Calculated properties

formula	symmetry	case	method	result
Zr2Ir3AlGe	R3m, #160	(0001) surface plane	GGA-PBEsol	specific surface energy 1.57 J/m²
Ag24GaSi7O32	R3, #146	-	r²SCAN	largest atomic magnetic moment 0.28 Bohr magnetons; saturation magnetisation μ_0M_s 0.12 T; abs((N_↑ − N_↓)/(N_↑ + N_↓)) at E_F 38 %; min(E_non-FM) − E_FM 5 meV per magnetic atom